Calculated properties

At the PBE level, a free-standing 2D crystal of triniobium octabromide (Nb3Br8) shows an electron work function of 4.26 eV.
According to PBEsol, Ru3PtRh2 in P3m1, No. 156 has a theoretical Eg of 0.00 eV.
At the PBE level, Cu4SnSiO8 in P2/m, No. 10 ((001) in-plane biaxial strain of +1.5%) shows a longest Sn–X distance (X = first-shell neighbor) of 2.202 Å and an out-of-plane strain normal to (001) of -1.039 %.
At the SevenNet-0 (machine-learned potential) level, CoRuSi4 in P4/mmm (remark: without LO-TO splitting) shows a highest phonon wavenumber at q = 0 (without LO–TO splitting) of 344 1/cm.